RPA@r2SCAN gives Pb2 Pt1 in Fm-3m a heat of formation of -0.20 eV per atom.
r2SCAN meta-GGA gives Al2 In1 Sb4 Sc1 in I-4 a heat of formation of -0.33 eV per atom.
DFT (PBEsol) predicts that Au2 Sb1 Si1 in R3m has a heat of formation of 0.05 eV per atom.
r2SCAN meta-GGA gives KNaLi2Be4P4 in C2/m a heat of formation of -0.59 eV per atom.
DFT-LDA gives rhombohedral aluminum fluoride a heat of formation of -3.79 eV per atom. Experiment gives it a formation enthalpy of -1510.4 kJ/mol (single crystal, 298.15 K, fluorine combustion calorimetry).
DFT-LDA predicts that FeIn in Pm-3m has a heat of formation of 0.25 eV per atom.
rVV10 gives ZrHf2S2Se4 in P-3m1 a heat of formation of -1.43 eV per atom.
DFT-LDA gives C1 La5 in R-3m (remark: doubtful: it includes the strain energy of another functional's geometry) a heat of formation of -0.02 eV per atom.